DFT results

formula; symmetry; case; observed; method; remark; result
Hf1 Mg1 O3; #161; -; -; PBEsol; -; "Voigt–Reuss–Hill shear modulus 91.46 GPa; E_Hill 231.7 GPa; C11 300.1 GPa; C12 122.9 GPa; C13 99.02 GPa"
Al4 Ir2 Ni1 Pt1; #6; -; -; SevenNet-0 (machine-learned potential); -; "Voigt–Reuss–Hill shear modulus 34.56 GPa; E_Hill 97.26 GPa; Poisson's ratio from the Hill-averaged bulk and shear moduli 0.407; polycrystalline longitudinal sound velocity 4.438 km s⁻¹; polycrystalline shear wave velocity 1.757 km s⁻¹; Debye temperature Θ_D from the average sound velocity 246.9 K"
S3 W1; #221; -; -; PET-MAD-S 1.6 (machine-learned potential); -; "Voigt–Reuss–Hill shear modulus 32.47 GPa; E_Hill 89.37 GPa; C11 242.2 GPa; C12 59.37 GPa; C44 13.40 GPa"
Ni1 Ru1 Si2 Ta2; #166; -; -; PET-OMat-S (machine-learned potential); -; "Voigt–Reuss–Hill shear modulus 50.47 GPa; E_Hill 137.0 GPa; C11 202.4 GPa; C12 125.5 GPa; C13 129.2 GPa; C33 284.8 GPa"
ordered Ge₀.₁₂₅Si₀.₈₇₅; #115; -; -; PBE; -; "Voigt–Reuss–Hill shear modulus 61.18 GPa; E_Hill 148.2 GPa; C11 175.4 GPa; C12 27.34 GPa; C13 54.14 GPa"
F6 V1 Zr1; #139; -; -; PBEsol; -; "Voigt–Reuss–Hill shear modulus 36.77 GPa; E_Hill 96.77 GPa; Poisson's ratio from the Hill-averaged bulk and shear moduli 0.316"
Cd1 Hg2 Te3; #44; -; -; RPBE; doubtful; "Voigt–Reuss–Hill shear modulus 13.96 GPa; E_Hill 37.31 GPa; Poisson's ratio from the Hill-averaged bulk and shear moduli 0.337; polycrystalline longitudinal sound velocity 2.911 km s⁻¹; polycrystalline shear wave velocity 1.445 km s⁻¹; Debye temperature Θ_D from the average sound velocity 144.8 K"
beta-LiGaO₂; -; -; transverse speed of sound 3500 m/s (orthorhombic, class 2mm, piezoelectrically stiffened shear mode v4D); SevenNet-0+D3(BJ) (machine-learned potential); -; "Voigt–Reuss–Hill shear modulus 41.03 GPa; E_Hill 106.8 GPa; Poisson's ratio from the Hill-averaged bulk and shear moduli 0.301; polycrystalline longitudinal sound velocity 5.892 km s⁻¹; polycrystalline shear wave velocity 3.144 km s⁻¹; Debye temperature Θ_D from the average sound velocity 472.1 K"
ordered Sn₀.₅Ge₀.₅Pb₃; #38; -; -; MACE-MPA-0 (machine-learned potential); doubtful: it relaxed to a cell whose proportions differ from the given one's by over 8%; "Voigt–Reuss–Hill shear modulus 6.71 GPa; E_Hill 18.73 GPa"
Al4 As1 P1 Sb2; #1; -; -; PET-OMat-S (machine-learned potential); -; "Voigt–Reuss–Hill shear modulus 34.19 GPa; E_Hill 86.08 GPa"
wurtzite CuCl; #186; -; "CuCl (F-43m): Young's modulus 24.8 GPa; CuCl (zincblende, F-43m): shear modulus 8.78 GPa (Hill average from single-crystal stiffnesses, ultrasonic pulse)"; GFN1-xTB (tight binding); -; "Voigt–Reuss–Hill shear modulus 12.31 GPa; E_Hill 34.54 GPa; C11 75.21 GPa; C12 51.57 GPa; C13 48.33 GPa"
Ge2 Si1; #156; -; -; GFN1-xTB (tight binding); -; "Voigt–Reuss–Hill shear modulus 37.92 GPa; E_Hill 97.11 GPa; C11 129.9 GPa; C12 49.64 GPa; C13 42.82 GPa; C33 133.5 GPa"
Y2InN3; P-3m1; on the lattice of Sc2InN3; -; PBEsol; -; "Voigt–Reuss–Hill shear modulus 153.4 GPa; E_Hill 399.1 GPa; C11 552.7 GPa; C12 225.3 GPa; C13 243.8 GPa"
Hg8S7Se; P3m1; -; -; Stillinger-Weber (force field); -; "Voigt–Reuss–Hill shear modulus 23.43 GPa; E_Hill 62.87 GPa; C11 99.29 GPa; C12 52.13 GPa; C13 47.14 GPa; C33 103.9 GPa"
Cl1 Cs1 H1 K1; #99; -; -; SevenNet-l3i5 (machine-learned potential); -; "Voigt–Reuss–Hill shear modulus 8.04 GPa; E_Hill 20.57 GPa; C11 29.68 GPa; C12 13.56 GPa; C13 8.55 GPa; C33 22.27 GPa"
Al3 Ga1 In2 Sb6; #156; -; -; PET-OMat-S (machine-learned potential); -; "Voigt–Reuss–Hill shear modulus 23.26 GPa; E_Hill 59.24 GPa; C11 76.48 GPa; C12 32.12 GPa; C13 20.43 GPa; C33 92.96 GPa"
half-Heusler LiZnAs; -; -; -; PBE+D3(BJ); -; "Voigt–Reuss–Hill shear modulus 45.36 GPa; E_Hill 109.0 GPa; C11 110.6 GPa; C12 35.82 GPa; C44 51.62 GPa"
Cd2 S1 Se3 Sn2; #160; -; -; PET-MAD-S 1.6 (machine-learned potential); -; "Voigt–Reuss–Hill shear modulus 24.12 GPa; E_Hill 63.75 GPa; C11 90.12 GPa; C12 45.01 GPa; C13 44.54 GPa; C33 87.13 GPa"
Ti; #229; -; "shear modulus 15.3 GPa (β (bcc), 1273 K, average computed from measured single-crystal constants); Ti (P63/mmc): Young's modulus 110 GPa (approximate); Ti (hcp, P63/mmc): Poisson's ratio 0.34"; PET-OMat-S (machine-learned potential); doubtful: the cell is unstable against strain in DFT; "Voigt–Reuss–Hill shear modulus 13.35 GPa; E_Hill 38.23 GPa; C11 97.62 GPa; C12 92.07 GPa; C44 32.41 GPa; Poisson's ratio from the Hill-averaged bulk and shear moduli 0.432"
Au2ScGaS4; P-3m1; -; -; SevenNet-0 (machine-learned potential); -; "Voigt–Reuss–Hill shear modulus 18.75 GPa; E_Hill 50.44 GPa; C11 61.88 GPa; C12 21.17 GPa; C13 51.58 GPa; C33 236.2 GPa"
Al1 P1; #186; on the lattice of AlAs; -; PBEsol; -; "Voigt–Reuss–Hill shear modulus 42.90 GPa; E_Hill 100.9 GPa; C11 114.2 GPa; C12 25.91 GPa; C13 15.28 GPa"
Ga1 O7 Sc1 Si2; #5; -; -; MACE-MPA-0 (machine-learned potential); -; "Voigt–Reuss–Hill shear modulus 67.88 GPa; E_Hill 177.3 GPa; Poisson's ratio from the Hill-averaged bulk and shear moduli 0.306; polycrystalline longitudinal sound velocity 7.985 km s⁻¹; polycrystalline shear wave velocity 4.221 km s⁻¹; Debye temperature Θ_D from the average sound velocity 627.7 K"
Al2 N1 P1; #156; -; -; MACE-MPA-0 (machine-learned potential); -; "Voigt–Reuss–Hill shear modulus 54.37 GPa; E_Hill 141.4 GPa; C11 175.1 GPa; C12 84.06 GPa; C13 74.48 GPa; C33 255.9 GPa"
Cu3 Mn1 Sb2; #99; -; -; MACE-MPA-0 (machine-learned potential); -; "Voigt–Reuss–Hill shear modulus 25.82 GPa; E_Hill 68.99 GPa; C11 102.8 GPa; C12 37.96 GPa; C13 60.59 GPa; C33 116.2 GPa"